Calculated properties

Cl on Se's site in β-GaSe (P63/mmc) (in the growth that favours it most) was studied in r2SCAN+rVV10 with HSE06 band edges, where its formation energy in the +1 charge state with the Fermi level at the valence band maximum equals 0.27 eV, its formation energy in the 0 charge state with the Fermi level at the valence band maximum equals 1.56 eV and its formation energy in the -1 charge state with the Fermi level at the valence band maximum equals 2.64 eV.
Within r2SCAN+rVV10 with HSE06 band edges, interstitial H in RbSb2 (C2/m) (in the growth that favours it most) is found to have a formation energy in the +1 charge state with the Fermi level at the valence band maximum of 1.10 eV, a formation energy in the 0 charge state with the Fermi level at the valence band maximum of 1.83 eV and a formation energy in the -1 charge state with the Fermi level at the valence band maximum of 2.12 eV.
Within r2SCAN with HSE06 band edges, substitutional Al on the Mg site in Mg2OSe (Pmmn, orthorhombic) (site 2b at 0.25 0.75 0.45, in the growth that favours it most) (remark: further charges may be stable) is found to have a formation energy in the +1 charge state with the Fermi level at the valence band maximum of -1.35 eV.
Within r2SCAN+rVV10 with HSE06 band edges, a Sb-on-Al antisite in ordered AlSb0.25As0.75 (P-43m, cubic) (in the growth that favours it most) is found to have a formation energy in the +2 charge state with the Fermi level at the valence band maximum of 0.42 eV, a formation energy in the +1 charge state with the Fermi level at the valence band maximum of 1.04 eV, a formation energy in the 0 charge state with the Fermi level at the valence band maximum of 2.05 eV and a formation energy in the -1 charge state with the Fermi level at the valence band maximum of 3.83 eV.
Within r2SCAN+rVV10 with HSE06 band edges, a Te-on-Se antisite in Ag2Ga2TeSe3 (C2, monoclinic) (site 4c at 0.25 0.23 0.29, in the growth that favours it most) is found to have a formation energy in the +1 charge state with the Fermi level at the valence band maximum of 0.31 eV and a formation energy in the 0 charge state with the Fermi level at the valence band maximum of 0.05 eV.
A missing Se atom in Zn3Te2Se (Cc, monoclinic) (in the growth that favours it most) was studied in r2SCAN+rVV10 with HSE06 band edges, where its formation energy in the +2 charge state with the Fermi level at the valence band maximum equals 0.67 eV, its formation energy in the +1 charge state with the Fermi level at the valence band maximum equals 1.96 eV, its formation energy in the 0 charge state with the Fermi level at the valence band maximum equals 2.33 eV, its formation energy in the -1 charge state with the Fermi level at the valence band maximum equals 4.00 eV, its formation energy in the -2 charge state with the Fermi level at the valence band maximum equals 5.44 eV and its formation energy in the -3 charge state with the Fermi level at the valence band maximum equals 8.15 eV.
A missing S atom in SiS2 (P2_1/c, monoclinic) (site 4e at 0.25 0.14 0.49, in the growth that favours it most) was studied in r2SCAN+rVV10 with HSE06 band edges, where its formation energy in the +2 charge state with the Fermi level at the valence band maximum equals -0.33 eV, its formation energy in the 0 charge state with the Fermi level at the valence band maximum equals 1.24 eV, its formation energy in the -1 charge state with the Fermi level at the valence band maximum equals 4.80 eV and its formation energy in the -2 charge state with the Fermi level at the valence band maximum equals 8.94 eV.
Within r2SCAN with HSE06 band edges, substitutional F on the S site in BiCdS2Br (C2/m, monoclinic) (site 4i at 0.36 0 0.95, in the growth that favours it most) is found to have a formation energy in the +1 charge state with the Fermi level at the valence band maximum of -1.00 eV, a formation energy in the 0 charge state with the Fermi level at the valence band maximum of 1.20 eV and a formation energy in the -1 charge state with the Fermi level at the valence band maximum of 3.41 eV.